Computed values

[r2SCAN+rVV10] RhEr₂Si₃ (C222₁), (021) face: surface energy = 1.63 J/m²
[r2SCAN+rVV10] In₆AsP₅ (C222), (101) face: surface energy = 0.82 J/m²